DFT results

Within SevenNet-l3i5 (machine-learned potential), neutral Al on the Ga site in trigonal GaAlN2 in P3m1, no. 156 (36-atom cell, from the pure elements) is found to have a formation enthalpy of -1.89 eV. Neutral Zr on the Rh site in C16 Zr2Rh (24-atom cell, Rh-rich) was studied in PET-OMAD-S (machine-learned potential), where its formation enthalpy equals 3.58 eV. A neutral Se vacancy (site 2 of 3) in Cd5ZnS3Se3 in P3m1 (48-atom cell, from the pure elements) was studied in PBEsol, where its formation enthalpy equals 2.55 eV. A neutral Ga vacancy (site 1 of 5) in Ga5AlP6 in P3m1 (48-atom cell, from the pure elements) was studied in MACE-MPA-0+D3(BJ) (machine-learned potential), where its formation enthalpy equals 3.17 eV. Within PET-OMat-S (machine-learned potential), a neutral missing Ru atom in tetragonal BaRu2P2 in I4/mmm, no. 139 (25-atom cell, from the pure elements) is found to have a formation enthalpy of 2.21 eV. Neutral Ga on the As site (site 6 of 7) in rhombohedral Ga4Al3As7 in R3m, no. 160 (56-atom cell, from the pure elements) was studied in LDA (remark: doubtful: it includes the strain energy of another functional's geometry), where its formation enthalpy equals 2.60 eV. Within vdW-DF-C09, a neutral missing Y atom in a sheet of Y2Se3 (35-atom cell, Y-rich) (remark: doubtful: it includes the strain energy of another functional's geometry) is found to have a formation enthalpy of 7.90 eV. Within MACE-MPA-0 (machine-learned potential), a neutral missing O atom in cubic Ag2O (48-atom cell, O-rich) is found to have a formation enthalpy of 1.11 eV. A neutral Ta-on-Y antisite in YTaO4 in P21 (24-atom cell, from the pure elements) was studied in PET-OMat-S (machine-learned potential), where its formation enthalpy equals 4.40 eV. Within vdW-DF-C09, neutral H in an interstitial position in monoclinic ZrTi3O8 in Cm, no. 8 (36-atom cell, from the pure elements) (remark: doubtful: it includes the strain energy of another functional's geometry) is found to have a formation enthalpy of 0.39 eV. Within PET-MAD-S 1.6+D3(BJ) (machine-learned potential), a neutral missing S atom (site 1 of 3) in trigonal Al4SeS3 in P3m1, no. 156 (32-atom cell, from the pure elements) is found to have a formation enthalpy of 4.29 eV. Within r²SCAN+D3(BJ), a neutral Al-on-As antisite (site 1 of 6) in In5AlAs6 in P1 (24-atom cell, from the pure elements) (remark: doubtful) is found to have a formation enthalpy of 2.43 eV. A neutral missing Li atom (site 3 of 5) in trigonal Li5CuCl6 in P3m1, no. 156 (36-atom cell, from the pure elements) was studied in PBE, where its formation enthalpy equals 3.20 eV. Within MACE-MPA-0 (machine-learned potential), a neutral Te-on-Se antisite (next to 4 Be) in Be2Zn3Se2Te3 in Cm (30-atom cell, from the pure elements) is found to have a formation enthalpy of 0.39 eV. A neutral missing N atom (site 1 of 8) in monoclinic ScGa4Al3N8 in Pm, no. 6 (32-atom cell, from the pure elements) was studied in LDA (remark: doubtful: it includes the strain energy of another functional's geometry), where its formation enthalpy equals 3.73 eV. A neutral missing Zr atom (site 2 of 4) in monoclinic HfZr4C2N3 in Cm, no. 8 (30-atom cell, from the pure elements) was studied in PET-OMat-S (machine-learned potential), where its formation enthalpy equals 3.65 eV.